Computed values

Within r2SCAN-D4//ωB97X-D3(BJ), the gas-phase dissociative electron attachment e⁻ + HC3N → NCCC⁻ + H (parent molecule: cyanoacetylene) (remark: not checked against measurements) is found to have an Eth (thermochemical, 0 K) of 1.37 eV.
Mn solute at the Σ5 (310)[001] STGB in bcc Mo (replacing Mo, 6.37 solute atoms per nm²) was studied in r2SCAN + Landauer transport (remark: this method missed its lab check on pure metals' clean boundaries; the functionals differ widely on the added resistance; what a magnetic solute adds depends strongly on the functional; the functionals differ on the solute's moment; may not be converged), where its specific resistance, ↑ spin channel only equals 1.89 fΩ m² and its spin-down resistance-area product equals 1.92 fΩ m².
Within GGA-PBEsol, the loosely packed step along the [11-2] direction on the (111) facet of Al-Sc compound Al3Sc (L12 structure, unreconstructed, one layer high, from the vicinal (243) surface with terraces 8.6 Å wide, second lowest-energy edge termination in PBEsol at midway chemical potentials, whose least coordinated atom is Al with 6 neighbours, with 0.33 fewer Sc atoms per period than the crystal and its terraces would have, for the Al atom with 10 neighbours within 3.46 Å) is found to have an atomic shift from the bulk-truncated position perpendicular to the vicinal plane (positive toward the vacuum) of 0.15 Å and a mean bond strain with respect to the bulk crystal of 0.8 %.
Within scalar-relativistic ωB97M-V, a free pair of neutral arsenic and niobium atoms (lowest-energy state found, zero impact parameter, as a function of c.m. collision energy) (remark: not checked against measurements) is found to have an apsis of the collision at 1000 eV of 0.620 Å and an apsis of the collision at 3000 eV of 0.4432 Å.
One CO2 molecule in amorphous SiOCN (hydrogen content 11 at.%, cell composition Si40O40N18C10H14) (bottleneck in one amorphous cell, ringed by 10 Si, 3 C and 7 O atoms, centred 1.48 Å from the closest atom of the unperturbed matrix, shortest contact d(O–H) = 2.06 Å) was studied in transition-state theory on r2SCAN+rVV10 (remark: not checked against measurements; the glass is a bond-switching model; may hold only below about 10^3 Pa; for the intact gas, which may also react with the glass; uncertain by an order of magnitude or more; a real film may be far more permeable), where its log10 P at 25 °C for that cell (dilute-gas permeability P in mol/(m·s·Pa)) equals -26.4.
Within rev-vdW-DF2//r2SCAN+rVV10, rearranged hydroxylated h-La2O3(0001) (OH-terminated) + 1.7 adsorbed HCl/nm² (surface area of 1.20 nm² per cell) (remark: a rebuilt layer, which a real surface needn't reach) is found to have a vacuum-level shift ΔE_vac from the unmodified surface, with the slab-interior potential as reference of 1.03 eV.
Within DD-r2SCAN, an indium vacancy defect (Vac_In) in indium gallium zinc oxide InGaZnO4 (P2/m, #10) (cation-ordered structure, In site coordinated by 6 O, average distance 2.19 Å, total magnetic moment 1 μB for q = 0 and 2 μB for q = -1, metastable configuration for q = 0) (remark: may be a broken-symmetry spin state; one charge is never the lowest (negative U); such values missed their lab check) is found to have a ħΩ (charge 0, 0/-1 configuration coordinate) of 26 meV, a reorganization energy in charge state -1, from the optimized geometry of charge state 0 of 1.42 eV, a SHR in charge state -1, from the geometry of charge state 0 of 41, a ħΩ (charge -1, 0/-1 configuration coordinate) of 31 meV and a photoluminescence linewidth at 0 K for recombination of a conduction-band electron with the defect in charge state 0 of 0.51 eV.
SiCl2OCH(CH2N(CH3)2)(CH3)* → dmap* + SiCl2* on Si-terminated NiSi2(111) (dmap: 1-dimethylamino-2-propoxide) was studied in r2SCAN+rVV10//rev-vdW-DF2 (remark: the same calculation in rev-vdW-DF2 missed its lab check), where its activation barrier relative to the adsorbed reactant equals 0.65 eV.
A metal with a share of the trapped electrons at an O vacancy (charge 0) in a-InGaO (In:Ga = 1:5) was studied in r²SCAN (remark: such values missed their lab check, which had only other elements; a learned potential made the glass), where its ¹¹⁵In C_Q magnitude (mean of 4 In sites) equals 230 MHz, its lowest absolute value of C_Q(¹¹⁵In) across 4 sites occupied by indium equals 185 MHz, its highest absolute value of C_Q(¹¹⁵In) across 4 sites occupied by indium equals 259 MHz and its 1σ variation over 4 In sites in the unsigned ¹¹⁵In NMR quadrupolar coupling C_Q equals 33 MHz.
A gain peak (mostly the symmetric Ge-H stretch of GeH3 bonded to Ge) in the infrared difference spectrum (after less before, reacting groups only, field normal to the surface, 20 cm-1 line width) of the step GeH4(g) → GeH3* + H* (at the two atoms of one dimer (bare Ge and bare Ge)) on otherwise hydrogen-saturated 2×1 silicon (001) surface (in-plane cell area of 2.4 nm²) was studied in r2SCAN+rVV10 (remark: the product may have lower forms), where its harmonic frequency equals 2117 cm⁻¹.
Mo3Si-on-Mo3Si(110) thermal ALD (Si termination, Mo(N(CH3)2)4 first, Si3H8 second) (doses: 10 Pa for 2 s then 100 Pa for 10 s, with 5 s purges) was studied in a mean-field microkinetic model on rev-vdW-DF2 (worse than guessing on published processes) (remark: this model missed its lab check; growth from the precursor alone may be false; the model has no sink for the precursor's carbon, so any that stays limits growth; saturation is unsure, as dense layers rebuild the surface; no growth of Mo3Si, with solid C favoured; that may be false, as this functional puts deposition too far uphill; the precursor alone deposits more if its residues can form a compound), where its net growth per cycle (GPC) of Mo at 100 °C equals 0.022 atoms/nm² and its net growth per cycle (GPC) of Si at 100 °C equals 0.043 atoms/nm².
CNH on W(110) was studied in RPBE//rev-vdW-DF2 (remark: the same calculation in rev-vdW-DF2 missed its lab check), where its E_form (ref. CH4(g), NH3(g), H2(g)) equals 1.13 eV.